Compound, System, Functional, Remark, Isotropic ⁶⁹Ga hyperfine interaction A_iso [MHz], Gallium-69 principal hyperfine value of least magnitude [MHz], Principal value of A(⁶⁹Ga) with the second-largest magnitude [MHz], Principal ⁶⁹Ga HFCC (largest in magnitude) [MHz]
amorphous InGaZnO4 of low density (5.53 g/cm³), "Ga atom (neighbours O at 1.81, 1.82 and 1.83 Å; H at 1.73 Å; nearest metal Zn at 3.15 Å; 1.73 Å from the defect) at an O vacancy holding two H (charge +1; as two H on metals; the missing O was bonded to 1 Ga and 2 Zn; nearest metals Zn at 1.8 Å, Ga at 2.2 Å, Zn at 2.5 Å, Zn at 3.3 Å and Ga at 3.7 Å)", HSE06 on r2SCAN geometries, a learned potential made the glass; the structure isn't a minimum in HSE06; this method's Ga and In couplings were 30 to 70% too small in two measured radicals; the isotropic part lacks core polarization; this form is never the stable one in HSE06, -49.1, -19.6, -63.4, -64.3
Ga2O3 (amorphous), "Ga atom (neighbours O at 1.82, 1.86, 1.86 and 1.87 Å; nearest metal Ga at 3.11 Å; 4.95 Å from the defect) at an O vacancy holding one H (charge 0; as H on metal; the missing O was bonded to 3 Ga; nearest metals Ga at 1.1 Å, Ga at 1.8 Å, Ga at 3.0 Å, Ga at 3.5 Å and Ga at 3.7 Å)", DFT (r2SCAN), not checked against measurements; a learned potential made the glass; this method's Ga and In couplings were 30 to 70% too small in two measured radicals; the isotropic part lacks core polarization; this form is never the stable one in HSE06, 13.3, 12.7, 12.8, 14.4
amorphous oxide of Ga and Zn in the atomic ratio 5:1, "Ga atom (neighbours O at 1.84, 1.88 and 1.89 Å; H at 1.86 Å; nearest metal Ga at 2.67 Å; 1.53 Å from the defect) at an O vacancy holding one H (charge 0; as H on metal; the missing O was bonded to 3 Ga; nearest metals Ga at 1.5 Å, Ga at 1.8 Å, Ga at 2.1 Å, Ga at 3.2 Å and Ga at 3.7 Å)", LAK on r2SCAN geometries, not checked against measurements; a learned potential made the glass; the isotropic part lacks core polarization; this form is never the stable one in HSE06, 640, 594, 602, 725
amorphous oxide of Ga and Zn in the atomic ratio 1:1, "Ga atom (neighbours O at 1.79, 1.83 and 1.85 Å; H at 1.70 Å; nearest metal Ga at 3.00 Å; 1.7 Å from the defect) at an O vacancy holding one H (charge 0; as H on metal; the missing O was bonded to 2 Ga and 1 Zn; nearest metals Ga at 1.6 Å, Ga at 1.9 Å, Zn at 2.5 Å, Zn at 3.0 Å and Zn at 3.3 Å)", DFT (r2SCAN), not checked against measurements; a learned potential made the glass; this method's Ga and In couplings were 30 to 70% too small in two measured radicals; the isotropic part lacks core polarization; this form is never the stable one in HSE06, 205, 186, 186, 244
amorphous oxide of Ga and Zn in the atomic ratio 2:1, "Ga atom (neighbours O at 1.85, 1.89, 1.92 and 2.24 Å; H at 1.65 Å; nearest metal Ga at 2.88 Å; 1.65 Å from the defect) at an O vacancy holding one H (charge 0; as H on metal; the missing O was bonded to 3 Ga; nearest metals Ga at 1.7 Å, Ga at 1.7 Å, Ga at 2.0 Å, Ga at 3.3 Å and Zn at 3.4 Å)", HSE06 on r2SCAN geometries, not checked against measurements; a learned potential made the glass; this method's Ga and In couplings were 30 to 70% too small in two measured radicals; the isotropic part lacks core polarization; this form is never the stable one in HSE06, 428, 408, 411, 465
amorphous In-Ga oxide (In:Ga = 1:5), "Ga atom (neighbours O at 1.84, 1.86, 1.87 and 1.89 Å; nearest metal Ga at 3.08 Å; 4.4 Å from the defect) at an O vacancy (charge +1; the missing O was bonded to 1 In and 2 Ga; nearest metals Ga at 1.6 Å, Ga at 1.7 Å, In at 2.6 Å, Ga at 3.3 Å and In at 3.7 Å)", LAK on r2SCAN geometries, not checked against measurements; a learned potential made the glass; the isotropic part lacks core polarization; this form is never the stable one in HSE06, 82.5, 78.6, 79.2, 89.7